Simulation summary

B2CY(1 0 0) in Pbam, orthorhombic, 13.4 Å thin film by r2SCAN => specific surface energy 2.46 J m-2
Mg-Pd-Al compound Mg2PdAl in P63/mmc, hexagonal, (0001)-oriented surface, 8.6 Å thin film by PBEsol => workfunction 3.03 eV
Fr-K-Au-Bi compound FrK2Au3Bi2 in R-3m, rhombohedral by HSE06 => average volume per atom 34.7 Å³ per atom
titanium tungsten boride TiWB2 in Amm2, orthorhombic, neutral Ti vacancy, 28-atom supercell, referenced to the pure elements by SevenNet-0 (machine-learned potential) => E_f 3.77 eV
InTeS in P21/c, (110) surface, 8.4 Å film by r2SCAN => specific surface energy 0.31 J m-2
GaInSTe in R3m, rhombohedral by r2SCAN+D3(BJ)-ATM+SOC => ΔHf -0.57 eV/atom
Ir-Co-Ni compound IrCo2Ni, film, in (11-20) orientation,, about 8 Å thick, with ruthenium in place of the outermost cobalt by HISS (remark: doubtful: the run may have ended in a false, metastable or unconverged electronic or spin state) => DOS near EF (about ±0.2 eV) 0.219 states/eV per atom, spin polarisation near the Fermi level 2.16 %, highest spin moment of any atom 2.333 μB
Al3As5BGa in Imm2, orthorhombic by HSE06 => calculated Eg^dir 1.541 eV
Co4Ni5 in I4/mmm, (001) surface, 3.5 Å film by PBEsol => DOS near EF (about ±0.2 eV) 1.348 states/eV per atom, spin polarisation near the Fermi level -70.88 %, highest spin moment of any atom 1.893 μB
Sr-Rh-Ga compound SrRhGa in P4/nmm, tetragonal, (1 0 0)-oriented surface, 4.4 Å thin film by r2SCAN => workfunction 3.07 eV
Ag-Al compound Ag3Al5 in P2/m, monoclinic, neutral Al-on-Ag antisite defect (next to 5 Ag and 7 Al), supercell of 32 atoms, under silver-rich conditions by r2SCAN => E_f 0.27 eV
Cl4IRb5(1 0 0) in C2/m, monoclinic, 20.5 Å thin film by r2SCAN => conduction band minimum below the vacuum level 0.67 eV
manganese iron boride Mn3FeB4 in Pm, monoclinic by HSE06 => DOS near EF (about ±0.4 eV) 0.249 states/eV per atom, spin polarisation near the Fermi level -15.43 %, highest spin moment of any atom 3.268 μB
hafnium molybdenum nitride HfMoN in P3m1, trigonal, P-on-N substitution, 1 in every 9 substituted by LDA => DOS near EF (about ±0.4 eV) 0.450 states/eV per atom
magnesium nickel oxide MgNiO3 in Pnma, orthorhombic, (0 0 1)-oriented surface, 4.9 Å thin film by PBEsol => ionization energy 5.99 eV
Ga7N3As4 in R3, O substituting for N, 1 in 6 by PBEsol => calculated energy of the lowest unoccupied state relative to the highest occupied state 0.000 eV